cubic MgRuIrGe (110) (space group F-43m), film thickness 8.5 Å by PBEsol → D(E) averaged from about 0.2 eV below to about 0.2 eV above EF 0.779 states/eV per atom
Sb2Se2Te (space group R3m), Si substituting for Te, 1 in 7 by HSE06+D3(BJ) (remark: doubtful: it includes the strain energy of another functional's geometry) → substitution energy E_sub 1.86 eV
LaY5Al4 (space group P4/mmm), (110) surface, 10.0 Å film by r2SCAN → specific surface energy 1.06 J m-2
monoclinic RuSbAs (space group P21/c) by PBEsol → theoretical direct gap Eg,dir 0.519 eV